a-HfO2 with a surface OH coverage of 6.7 per nm², HfI4 adsorbed on a full inhibitor layer of bis(dimethylamino)dimethylsilane (bound by SiMe2(NMe2)2 + H* → SiC4H12N* + C2H7N; 1.7 per nm²), less one molecule per cell,, 1.19 nm² surface unit cell, gas-phase pressure of 10 Pa; transition-state theory on ωB97M-V//r²SCAN+rVV10 (remark: not checked against measurements; one patch of a glass that a learned potential made; with estimated vibrations); base-10 logarithm of the equilibrium fractional coverage of the intact adsorbate at 250 °C, without reactions -0.2